Simulation summary

HSE06 predicts that Zn_Sn in free-standing monolayer 1T-SnS2 (remark: such sites, shapes and spins missed their lab check) has a net spin polarization N_↑ − N_↓ in the -2 charge state of 0.0 μ_B, a nearest-neighbour Zn–S distance in charge state -2 of 2.58 Å and a q_Bader(Zn), charge state -2 of 1.05 e.
HSE06 predicts that interstitial H in the Si2N2O/Si(001) interface region (4.5 Å from interface 2 in a-Si2N2O, bonded to 1 N for q = +1 and to 2 Si for q = -1) (remark: one site in one model; its depth differs with its charge) has a net spin moment of the cell at charge +1 of 0.00 μ_B, a distance from the H atom to its nearest bonded neighbor, N, in the +1 charge state of 1.011 Å and a net atomic charge on the H atom from IAO population analysis, charge state +1 of 0.32 e.
HSE06+D3(BJ) predicts that an O vacancy near the interface of amorphous SiO2 on single-layer MoS2 (distance to interface 1 = 1.8 Å, in a-SiO2, Si coordination number 2) (remark: one site in one model) has a net spin moment of the cell at charge +1 of 1 μ_B, a minimum Si–Si distance across the vacancy (q = +1) of 4.54 Å and a highest Hirshfeld atomic spin density, on Si, q = +1 of 0.61 μ_B.
HSE06 predicts that a C vacancy near the interface of SiO2 on 4H-SiC(11-20) (0.8 Å into the 4H-SiC from interface 2, at a site bonded to 1 O + 3 Si) (remark: one site in one model; the defect moves or rebonds away from this site) has a net spin moment of the cell at charge +1 of 1 μ_B, a closest O···Si approach across the vacancy at charge state +1 of 1.80 Å and a highest Hirshfeld atomic spin density, on Si, q = +1 of 0.52 μ_B.
HSE06 predicts that In adatom on free-standing monolayer phosphorene (remark: such sites, shapes and spins missed their lab check) has a net spin polarization N_↑ − N_↓ in the +1 charge state of 0.0 μ_B, a nearest-neighbour In–P distance in charge state +1 of 2.92 Å, a vertical distance of In above the outermost atomic plane, charge +1 of 2.20 Å, a q_Bader(In), charge state +1 of 0.65 e, a net spin polarization N_↑ − N_↓ in the 0 charge state of 1 μ_B and a nearest-neighbour In–P distance in charge state 0 of 2.89 Å.
HSE06 gives interstitial oxygen near the interface between amorphous Al2O3 and the underlying amorphous InGaZn4O7 (host: amorphous Al2O3, depth from interface 2: 1.4 Å, coordination at charge +1: 2 Al + 1 In, at charge -2: 2 Al + 1 In) (remark: one site in one model; the defect moves or rebonds away from this site) a net spin moment of the cell at charge 0 of 0.00 μ_B, a distance from the O atom to its nearest bonded neighbor, Al, in the 0 charge state of 1.753 Å and a net atomic charge on the O atom from IAO population analysis, charge state 0 of -0.89 e.
HSE06 predicts that substitutional zirconium on the nitrogen sublattice of an unsupported β-ZrNCl monolayer (remark: the same atoms are lower as another defect; such sites, shapes and spins missed their lab check) has a net spin polarization N_↑ − N_↓ in the +2 charge state of 1 μ_B, a net spin polarization N_↑ − N_↓ in the +1 charge state of 0.0 μ_B, a net spin polarization N_↑ − N_↓ in the -1 charge state of 0.0 μ_B and a net spin polarization N_↑ − N_↓ in the -2 charge state of 1 μ_B.
HSE06 predicts that a Ge vacancy near the interface of pseudomorphic Si0.75Ge0.25 on Si(001) (4.9 Å into the Si0.75Ge0.25 from interface 1, at a site bonded to 1 Ge + 3 Si) (remark: one site in one model) has a net spin moment of the cell at charge 0 of 0.00 μ_B and a minimum Si–Si distance across the vacancy (q = 0) of 2.96 Å.